Calculated properties

PET-MAD-S 1.6 (machine-learned potential) run on AlGa₂InSb₄ (Pmm2) finished: formation energy = -0.23 eV per atom
rVV10 run on Sb4Se4TeS (P2/m) finished: formation energy = -0.22 eV per atom
DFT (LDA) run on CaYAg2Ga4 (Amm2) (remark: doubtful: it includes the strain energy of another functional's geometry) finished: formation energy = -0.50 eV per atom
DFT-r2SCAN run on SnIn₂Rh₂ (P3̄m1) finished: formation energy = -0.48 eV per atom
DFT (LDA) run on Al₃Co₈C (P422) (remark: doubtful: it includes the strain energy of another functional's geometry) finished: formation energy = 0.15 eV per atom
PET-OMAD-S (machine-learned potential) run on Zn₄CdSe₅ (R3m) finished: formation energy = -0.64 eV per atom
r²SCAN+rVV10 run on TaCrIr10 (C2/m) finished: formation energy = -0.28 eV per atom
r²SCAN+SOC run on AlLuIn₂Se₄S₂ (P1) finished: formation energy = -1.10 eV per atom
DFT-HSE06 run on In3WTe2 (I4/mmm) finished: formation energy = 0.49 eV per atom
SevenNet-l3i5 (machine-learned potential) run on CaCu3B2 (P6/mmm) finished: formation energy = 0.03 eV per atom
DFT-r2SCAN run on BiSbIn₂S₆ (Pm) finished: formation energy = -0.56 eV per atom
LAK run on TaGeSi (F222) finished: formation energy = -0.16 eV per atom